DFT results

α-Al2O3 in R-3c, Zn on Al's site, charge 0, spin 1/2, about C1 symmetry, nucleus: O with 3 Al at 1.85 to 1.94 Å and 1 Zn at 2.11 Å, 2.6 Å from the atom with the most spin
functional: r²SCAN on HSE06 geometries
e²qQ/h for ¹⁷O: 2.47 MHz
integrated spin magnetization in the atom's Voronoi volume: 0.088 electrons

monoclinic HfO2 in P21/c, interstitial Mo, net spin 1 μB at charge +5 and 2 μB at charge +4
functional: r²SCAN
remark: the spin is unsure; an unsure charge correction; the host also self-traps holes; such energies were too low in their lab check
vertical photoionization energy for hole emission from charge state +5: 1.60 eV

IGZO (InGaZnO4) in P2/m, no. 10, missing indium atom neighboring a gallium-on-zinc antisite, with its cations ordered, in its lowest form at each charge
functional: HSE06
remark: the supercell may bias an open shell's anisotropy; not checked against measurements
lowest eigenvalue of the elastic dipole tensor in charge state -1, with the Fermi level at the VBM (positive for lattice expansion): -4.0 eV
intermediate principal value of the force dipole tensor (elastic dipole, positive for dilation of the crystal) in the -1 charge state, E_F at the valence band top: -0.1 eV
highest principal component of the elastic dipole tensor, P_max (charge state -1, Fermi level at the valence band maximum, positive for expansion of the host): 1.8 eV

niobium metal (Nb) in Im-3m, no. 229, freestanding 0.67-nm-thick (111)-oriented thin film, 7 atomic layers
functional: PBEsol on rescaled r²SCAN geometries
remark: not checked against measurements
excess energy with respect to bulk at 0 K: 0.881 eV atom⁻¹
excess energy per unit nominal surface area at 0 K: 2.64 J/m²

the gas-phase dissociative ionization e⁻ + AsH2(NH2) → AsH2 + NH2⁺ + 2 e⁻
functional: CCSD(T)//ωB97X-D3(BJ)
remark: not checked against measurements
reaction threshold energy from thermochemistry at 0 K: 13.81 eV

SiH3SiHSiH3/C54-TiSi2(111) (Si termination, Cl precoverage 10.3 nm⁻²), 1.36 nm² cell
functional: rev-vdW-DF2
remark: the surface itself rearranges; the layer rearranges into a higher form than its reference, and a lower one may exist; an adsorbed state may be short-lived; the layer has a lower arrangement that the search missed; may include a further rebuilding of the surface
net QTAIM charge on the adsorbate: 0.14 e
work function shift upon adsorption: -0.11 eV
highest adsorbate normal-mode frequency (harmonic approximation): 2192 cm⁻¹

gaseous SiH3(OiPr)⁺, doublet, cation of: isopropoxysilane
functional: ωB97X-D3(BJ)
Hirshfeld charge q(Si): 0.51 e
lowest Hirshfeld charge on a terminal H atom bonded to the central Si: -0.03 e
most positive Hirshfeld partial charge on a single terminal H at the Si centre: -0.02 e
OiPr Hirshfeld charge: 0.57 e
Hirshfeld spin population ρ_spin(Si): 0.03
min. Hirshfeld spin pop. per terminal H on central Si: 0.00

C atom adsorbed on the Rh(211) surface
functional: RPBE//rev-vdW-DF2
remark: the same calculation in rev-vdW-DF2 missed its lab check
energy of formation from CH4(g) and H2(g): 1.34 eV